[HSE06@PBE] rutile zinc fluoride: theoretical minimum direct energy gap = 5.997 eV [experiment: band gap 7.0 eV]